First-principles data

## a-SiO2/largely crystalline HfO2 stack with a dipole layer of 75% Sn/25% Ag oxide
r²SCAN with HSE06's opening results
remark: a learned potential made the glass
calculated slab Eg: 3.072 eV

## Si0.9Ga0.1O1.42N0.35 on a silicon substrate
DFT-r2SCAN results
remark: a learned potential made the glass; this method failed its lab check
mass density of the insulator: 2.592 g/cm³
ε∞ of the gate dielectric: 2.548

## crystalline W3Ru on amorphous ZrO2 with 2 O/nm² between them
r²SCAN with HSE06 band edges results
remark: a learned potential made the glass; doubtful
barrier height ΦBp: 3.663 eV

## hexagonal barium nickelate (11-20)/cubic cadmium telluride (110) interface
r²SCAN+rVV10 results
interfacial work of separation: 0.48 J/m2
shortest interatomic distance across the interface: 1.99 angstrom
interfacial dipole energy: 0.32 eV

## Td-WTe2 contact to single-layer molybdenum diselenide
r²SCAN+rVV10 results
work of adhesion W_adh for rigid separation: 0.274 J/m2
vertical distance between the monolayer and the surface: 3.494 angstrom
work function Φ of the contact: 4.595 eV
sheet-induced vacuum level shift: 0.084 eV

## Mo0.75W0.25Se2/molybdenum ditelluride vdW heterojunction
r²SCAN+rVV10 with HSE06 band edges results
remark: this method failed a lab check: barrier for holes
valence band step from Mo0.75W0.25Se2 to MoTe2: 0.437 eV

## tetragonal NbPd3(001) contact to monoclinic zinc diarsenide (100)
r²SCAN+rVV10 with HSE06 band edges results
remark: this method failed a lab check: a barrier's change between two metals on one substrate
barrier height ΦBn: 0.28 eV
barrier height ΦBp: 0.60 eV

## film of dizirconium silicide on cadmium selenide (000-1)
DFT-r2SCAN results
γ_int: -0.17 J/m2

## tetragonal PdHg(111) contact to tetragonal tin monoxide (001)
r²SCAN+rVV10 with HSE06 band edges results
remark: this method failed a lab check: a barrier's change between two metals on one substrate
barrier height ΦBn: -0.23 eV
barrier height ΦBp: 0.47 eV

## orthorhombic bismuth tantalate (010)/hexagonal aluminum nitride (11-20) interface
r²SCAN+rVV10 results
interfacial work of separation: 1.56 J/m2
shortest interatomic distance across the interface: 1.90 angstrom
interfacial dipole energy: -2.24 eV

## In0.875Ga0.125As–gallium antimonide heterointerface, pseudomorphic on InAs(001)
HSE06 with spin–orbit coupling results
conduction band step from In0.875Ga0.125As to GaSb: 0.903 eV
valence band step from GaSb to In0.875Ga0.125As: -0.549 eV
calculated band gap of In0.875Ga0.125As: 0.256 eV
calculated band gap of GaSb: 0.610 eV

## film of nickel monosilicide on O-terminated diamond(110)
DFT-r2SCAN results
γ_int: -2.29 J/m2